* MgNi4B2 (space group P42/mnm): a learned potential, on a structure that the potential relaxed and DFT didn't volume by a learned potential, on a structure that it relaxed and DFT didn't 10.10 Å³ per atom, formation energy by a learned potential, on a structure that it relaxed and DFT didn't -0.209 eV per atom, energy above rivals by a learned potential, on a structure that it relaxed and DFT didn't 127 meV per atom
* CaBe2B2O6 (space group C2): a learned potential, on a structure that the potential relaxed and DFT didn't volume by a learned potential, on a structure that it relaxed and DFT didn't 8.40 Å³ per atom, formation energy by a learned potential, on a structure that it relaxed and DFT didn't -2.969 eV per atom, energy above rivals by a learned potential, on a structure that it relaxed and DFT didn't 129 meV per atom
* Ca2ScAs2 (space group P4/mbm): a learned potential, on a structure that the potential relaxed and DFT didn't volume by a learned potential, on a structure that it relaxed and DFT didn't 23.73 Å³ per atom, formation energy by a learned potential, on a structure that it relaxed and DFT didn't -1.117 eV per atom, energy above rivals by a learned potential, on a structure that it relaxed and DFT didn't 178 meV per atom
* LaSbAs (space group Cmce): a learned potential, on a structure that the potential relaxed and DFT didn't volume by a learned potential, on a structure that it relaxed and DFT didn't 26.98 Å³ per atom, formation energy by a learned potential, on a structure that it relaxed and DFT didn't -1.145 eV per atom, energy above rivals by a learned potential, on a structure that it relaxed and DFT didn't 28 meV per atom